Simulation summary

With RS-DDH, we obtain for YScInN3 [Imm2] (-1.5% biaxial strain in the (001) plane) a calculated Eg of 1.9 eV. With DFT-HSE06, we obtain for CaLa2CoNi [Pm] a calculated Eg of 0.0 eV. Calculations on Ti2WSi6 [C222] with vdW-DF2 yield a calculated Eg of 0.0 eV. With r²SCAN+SOC, we obtain for Cu3TaS2Te2 [Cmm2] (+3% uniaxial strain along [010]) a calculated Eg of 1.3 eV. Calculations on InGaSTe [Pm] with DSH yield a calculated Eg of 1.4 eV. With BEEF-vdW, we obtain for Sc3CoIn2 [P4/mmm] (+2.4% biaxial strain in the (110) plane) a calculated Eg of 0.0 eV. With DFT (LDA), we obtain for L12 Ni3Al a calculated Eg of 0.0 eV. In experiments on it, the band gap is 0 eV (Cu3Au type, a metal, no gap). With DD-RSH-CAM, we obtain for CsAlC2S6 [R-3] a calculated Eg of 2.6 eV.